crystal	space group	functional	Pb-site V_zz [×10²¹ V/m²]	(V_xx − V_yy)/V_zz at the Pb site	U-site V_zz [×10²¹ V/m²]	(V_xx − V_yy)/V_zz at the U site
Li2PbUO6	R3	DFT-r2SCAN	-0.39	0.00	-11.6	0.00